Computed values

## amorphous InGaZnO4 of low density (5.53 g/cm³), Zn atom (bonded to 5 O; 3.88 Å from the defect) at an O vacancy (charge +2; the missing O was bonded to 2 In, 1 Ga and 1 Zn; nearest metals Ga at 2.2 Å, In at 2.3 Å, In at 2.6 Å, Zn at 3.7 Å and Zn at 3.7 Å)
HSE06 on r2SCAN geometries results
remark: such values missed their lab check; a learned potential made the glass; includes a lasting rearrangement of the glass
⁶⁷Zn C_Q: -22.1 MHz

## In-Ga-Zn oxide (amorphous, 1:1:4 metal atomic ratio), Zn atom (bonded to 5 O; 3.29 Å from the defect) at an O vacancy (charge 0; the missing O was bonded to 1 In, 1 Ga and 2 Zn; nearest metals Ga at 1.6 Å, Zn at 1.7 Å, In at 2.4 Å, Zn at 2.6 Å and Zn at 3.3 Å)
HSE06 on r2SCAN geometries results
remark: such values missed their lab check; a learned potential made the glass; the sign means little, as η is near 1
⁶⁷Zn C_Q: 26.6 MHz

## amorphous In-Ga-Zn oxide (In:Ga:Zn = 1:1:2), Zn atom (bonded to 4 O; 3.90 Å from the defect) at an O vacancy (charge 0; the missing O was bonded to 1 Ga and 3 Zn; nearest metals Ga at 1.4 Å, Zn at 1.7 Å, Zn at 2.0 Å, Zn at 2.2 Å and In at 2.9 Å)
HSE06 on r2SCAN geometries results
remark: such values missed their lab check; a learned potential made the glass; the sign means little, as η is near 1
⁶⁷Zn C_Q: -21.4 MHz

## In-Ga-Zn oxide (amorphous, 5:1:6 metal atomic ratio), Zn atom (with a share of the trapped electrons; neighbours O at 1.93, 2.03 and 2.08 Å; nearest metal In at 2.59 Å; 4.19 Å from the defect) at interstitial H (charge -1; as a hydroxyl; nearest metals In at 2.6 Å, Zn at 2.6 Å, In at 2.7 Å, Zn at 2.7 Å and In at 2.8 Å)
DFT (r2SCAN) results
remark: such values missed their lab check; a learned potential made the glass; the structure isn't a minimum in HSE06; it may ionize in a larger cell; metals trap two of the electrons, and in HSE06 such forms are almost never as stable as charge +1
⁶⁷Zn C_Q: 12.7 MHz
EFG asymmetry parameter η: 0.81